Computed values

When Be on Ga's site next to Zr on Ga's site in β-Ga2O3 [C2/m] (in its lowest form at each charge) is calculated with HSE06 (remark: the supercell may bias an open shell's anisotropy; its two charges lie on unlike sites or axes; not checked against measurements), the CTL (+1/0) referenced to the valence band edge, cell volume changed hydrostatically by -1.5% is 0.650 eV, the CTL (+1/0) referenced to the valence band edge, cell volume changed hydrostatically by +1.5% is 0.738 eV, the defect level E(+1/0) − E_v, (001) biaxial strain of -2% is 0.699 eV, the defect level E(+1/0) − E_v, (001) biaxial strain of +2% is 0.605 eV, the ε(+1/0) − E_VBM under [100] uniaxial stress at -1% strain is 0.703 eV and the ε(+1/0) − E_VBM under [100] uniaxial stress at +1% strain is 0.685 eV.
We ran HSE06 on the Cl-C pair (Cl_O–C_O) in monoclinic zirconium oxide [P21/c] (most stable configuration of each charge state) (remark: its two charges lie on unlike sites or axes; not checked against measurements) and found that its CTL (+3/-1) referenced to the valence band edge, cell volume changed hydrostatically by -1.5% is 2.946 eV, its CTL (+3/-1) referenced to the valence band edge, cell volume changed hydrostatically by +1.5% is 2.860 eV, its defect level E(+3/-1) − E_v, (001) biaxial strain of -2% is 3.005 eV, its defect level E(+3/-1) − E_v, (001) biaxial strain of +2% is 2.831 eV, its ε(+3/-1) − E_VBM under [100] uniaxial stress at -1% strain is 2.945 eV and its ε(+3/-1) − E_VBM under [100] uniaxial stress at +1% strain is 2.837 eV.